Simulation summary

Within r²SCAN, a (110)-oriented Gd$_{4}$GeO$_{8}$ surface (space group Pnma) (Gd-terminated, with O, O, O, 2 O, Gd, GdO, Ge, GdO, O, O, GdO, Ge, GdO, Gd, 2 O, O, O, O, Gd, Gd, O, O, O, 2 O and Gd beneath) is found to have a filled surface-state level above E$_{v}$ of 0.30 eV, an unoccupied surface-state position below the conduction band edge of 1.64 eV and an isotropic part of the surface stress tensor (positive for tension) of 0.0 N/m.
Within r²SCAN+rVV10, a (102)-oriented Sn$_{2}$RbBr$_{5}$ surface (space group I4/mcm) (Sn-terminated, with Br beneath, from the bulk band edges) is found to have an ionization potential of 6.04 eV.
Within r²SCAN, a (20$\bar{1}$)-oriented Zr$_{2}$O$_{9}$As$_{2}$ surface (space group C2/m) (O-terminated, with O and As beneath, from the bulk band edges) is found to have an electron affinity (EA) of 3.23 eV.
Within r²SCAN with HSE06 band edges, H on O's site in HfO2 (space group Pca21) (site 4a at 0.23 0.96 0.75) (remark: further charges may be stable) is found to have a (-/+) level relative to the valence band maximum of 4.88 eV and a (-/+) level's depth below the conduction band minimum of 1.20 eV.
Within HSE06, a (001)-oriented FeCuCa$_{2}$O$_{3}$Se surface (space group P4/nmm) (terminated by half a plane of Cu, with Se beneath, from the bulk band edges) is found to have an electron affinity (EA) of 3.44 eV.
Al$_{17}$O$_{21}$N$_{3}$ (space group P1) was studied in r²SCAN with HSE06 band edges, where its p-type doping limit above the VBM equals 3.18 eV and its n-type Fermi-level limit below the conduction band edge equals 1.50 eV.
Within r²SCAN+rVV10 with HSE06 band edges, a Sb-on-Ga antisite defect (SbGa) in ordered Ga$_{0.8}$Al$_{0.2}$Sb (space group R3m) (3a position (0, 0, 0), optimal growth conditions for forming this defect) (remark: further charges may be stable) is found to have an E$_{f}$(q = +2, E$_{F}$ = E$_{VBM}$) of 0.77 eV, an E$_{f}$(q = +1, E$_{F}$ = E$_{VBM}$) of 0.99 eV and an E$_{f}$(q = 0, E$_{F}$ = E$_{VBM}$) of 1.82 eV.
Within HSE06, a C atom occupying an As lattice site (CAs) in PtSi$_{3}$As$_{2}$ (space group P1) (1a site at (0.94, 0.56, 0.59)) is found to have a (-/0) level relative to the valence band maximum of 0.00 eV and a (-/0) level's depth below the conduction band minimum of 0.76 eV.
a (100)-oriented Sn$_{2}$PtPdBa surface (space group P4/nmm) (Sn2PtPdBa-terminated, with Sn2PtPdBa beneath) was studied in r²SCAN, where its isotropic part of the surface stress tensor (positive for tension) equals 1.6 N/m.
Within HSE06, a (11$\bar{2}$0)-oriented Al$_{4}$CdAs$_{4}$Se surface (space group R3m) (Al4CdAs4Se-terminated, with Al4CdAs4Se beneath, from the bulk band edges) is found to have an ionization potential of 5.79 eV.
a (001)-oriented Bi$_{2}$Co$_{2}$NbSc surface (space group Pmn2$_{1}$) (Co-terminated, with NbBi beneath, from the bulk band edges) was studied in HSE06, where its electron affinity (EA) equals 2.85 eV.
Within r²SCAN+rVV10, a (40$\bar{1}$)-oriented PdNb$_{2}$Se$_{2}$S$_{4}$ surface (space group C2/m) (S-terminated, with S, Nb, Se and Pd beneath) is found to have an isotropic part of the surface stress tensor (positive for tension) of 0.4 N/m.
a (010)-oriented Sn$_{3}$Zn$_{3}$Cu$_{6}$Se$_{4}$S$_{8}$ surface (space group Cm) (terminated by Cu$_{2}$S$_{2}$ (out of Cu$_{6}$S$_{6}$), with Zn$_{3}$Sn$_{3}$Se$_{4}$S$_{2}$ beneath and, on the other side, terminated by Cu$_{4}$S$_{4}$ (out of Cu$_{6}$S$_{6}$), with Zn$_{3}$Sn$_{3}$Se$_{4}$S$_{2}$ beneath) was studied in r²SCAN, where its mean specific surface energy equals 0.47 J/m2 and its mean direction-averaged surface stress (tensile positive) equals 0.5 N/m.
Cl vacancy in Ca2VO4Cl (space group Pbcm) was studied in DD-RSH-CAM (remark: further charges may be stable), where its (0/+) level relative to the valence band maximum equals 3.91 eV and its (0/+) level's depth below the conduction band minimum equals 2.89 eV.
Within HSE06, a Zn atom occupying a Sc lattice site (ZnSc) in scandium(III) selenide (space group Fddd) (on the 16g position, fractional coordinates 0.12, 0.12, 0.04) (remark: further charges may be stable) is found to have a (-/+) level relative to the valence band maximum of 0.07 eV and a (-/+) level's depth below the conduction band minimum of 1.38 eV.
Within r²SCAN, a (101)-oriented AlZn$_{2}$Ni$_{5}$ surface (space group I4/mmm) (Ni-terminated, with Ni and Ni beneath) is found to have a work function Φ of 4.73 eV.